| compound | symmetry | functional | volume [Å³ per atom] |
|---|---|---|---|
| monoclinic Ti₃Fe₈O₁₈ | C2/m | HSE06 | 12.3 |